DFT results

third transition state in the aqueous cleavage of the In-O bond of In(OH)2(H2O)-OIn(OH)2(H2O) (a cluster model of In2O3) by NH2OH (by its O), 3 further explicit waters, etchant at 1 mol/L, a path on which the metal first binds the new group; at this point: In-O breaks by B3LYP-D4/C-PCM => In–O distance to the leaving group 3.136 angstrom, imaginary frequency (absolute value) 76 cm^-1
perovskite-phase BaTiO3 with Ca occupying 2 of the Ba sites in 8 formula units, one quasi-random atomic arrangement, vanishing stress tensor, symmetry P4mm, pseudo-cubic axes a, b, c from shortest to longest by r²SCAN+rVV10 (remark: not checked against measurements; the perovskite cell's tilts and polarity may come from its cation order) => average M–X–M angle between connected octahedra 172.3 degrees
substrate-free HfO2 film 6 cation layers thick, cut parallel to the (001) plane of the monoclinic P21/c crystal, 2×1 cell, bare, doped with 2 Y for Hf and 1 O vacancy per 53 Å² cell, dopants in the second cation layer by one-shot HSE06 on r²SCAN+rVV10 orbitals and geometries (remark: not checked against measurements; includes a move of the O vacancy to the surface; the k-mesh can miss a band edge) => ionization energy (IE) on the side nearer the dopant atoms 7.06 eV, ionization energy I of the face farther from the dopants 8.18 eV, surface electron affinity on the side of the slab closer to the dopants 2.48 eV, EA (far face) 3.61 eV, calculated band gap (counting any surface states) 4.57 eV
the reaction Ti(CH3CH(CH3)O)* → Ti* + CH3CH(CH3)O* on Si-terminated C49-TiSi2(021) (axes a < c < b) by harmonic transition-state theory on rev-vdW-DF2 (remark: this method missed its lab check on barriers; the saddle has no imaginary mode on a rigid slab) => log10(kf/s⁻¹) at 200 °C -4.7, log10(kf/s⁻¹) at 300 °C -1.8, log10(kf/s⁻¹) at 400 °C 0.2, log10 of the reverse rate coefficient in s⁻¹ per surface site at 300 °C, for unit coverages of the reacting species 2.9
alpha-quartz SiO2, vacancy–Zr complex (v(O)–Zr(Si)), charge +2, atom: O with 1 Si at 1.62 Å and 1 Zr at 1.94 Å, 1.9 Å from the defect by HSE06 ΔSCF on r²SCAN geometries (remark: such values missed their lab check; an unsure alignment) => ΔBE(O 1s) vs. defect-free bulk 0.40 eV
F-covered monoclinic HfO2(-111), 18.3 F atoms/nm², ligand transfer F* + BCl3 → Cl* + BFCl2, which hands Cl to a top Hf atom (originally bonded to 5 F and 3 O; already with 2 Cl in place of as many F; already 2.8 Å from its original site), 1.31 nm² surface cell by r²SCAN+rVV10 (remark: other bonds change too; the starting surface has a lower form; the surface is metastable, as it has a lower form) => transition-state Bader charge of the reacting F atom -0.87 e, transition-state Bader charge of the reacting B atom 2.20 e, transition-state Bader charge of the reacting Cl atom -0.60 e
Al0.75Sc0.25N (wurtzite), B content 12.5% of cation sites, zero pressure, one Al30Sc12B6N48 SQS, single-domain state by r²SCAN+rVV10 (remark: this method missed its lab check) => d33 19.9 pm/V, d31 -7.1 pm/V, d15 -2.0 pm/V, piezoelectric strain coefficient d33,f of a laterally clamped film, along c 12.06 pm/V
amorphous InGaZnO4 (cooled at 270 K/ps), O atom (bonded to 3 In and 1 Ga; 3.40 Å from the defect) at an O vacancy holding one H (charge +1; as H on metal; the missing O was bonded to 1 In, 1 Ga and 2 Zn; nearest metals Zn at 1.6 Å, In at 2.2 Å, Zn at 2.6 Å, Ga at 3.1 Å and In at 3.4 Å) by HSE06 on r²SCAN geometries (remark: such values missed their lab check; a learned potential made the glass; includes a lasting rearrangement of the glass) => oxygen-17 quadrupolar coupling C_Q 2.72 MHz
the aqueous cleavage of the Si-F bond of Si(SiH3)3-F (a cluster model of silicon after a halogen's etch) by OH⁻, 4 further explicit waters, etchant at 1 mol/L, associative path by ωB97M-V/SMD//B3LYP-D4 (remark: this method missed its lab check) => Gibbs energy of activation at 25 °C taken as the largest increase from the reactants or any preceding minimum 19.6 kJ/mol, log10 of the Eyring rate constant per bond (s⁻¹) at 25 °C and 1 M etchant 9.4
BBB(ads) → B2(ads) + B(ads) on the Ru(10-15) surface by optB88-vdW//rev-vdW-DF2 (remark: the same calculation in rev-vdW-DF2 missed its lab check) => forward activation barrier from the adsorbed reactant 0.62 eV
HCOO on the (321) surface of molybdenum by r²SCAN+rVV10//rev-vdW-DF2 (remark: the same calculation in rev-vdW-DF2 missed its lab check) => formation energy w.r.t. H2O(g) + CH4(g) + H2(g) -0.39 eV
clean, distorted cubic TaN(100) surface, F atom (bonded to Ta of the surface; F-surface Ta 1.91 Å; one of 2 alike) of reacted NF3 (split into N (on Ta) and 3 × F (on Ta)), 0.65 nm⁻² coverage by PBEsol ΔSCF on r²SCAN+rVV10 geometries (remark: its lab check passed, but had no case like this; the thin slab distorts; the surface is metastable, as it has a lower form; the slab is probably too thin, so it may be 0.4 eV off; other products may be lower) => EB(F 1s) (EF = 0, calibrated to one experimental line) 684.12 eV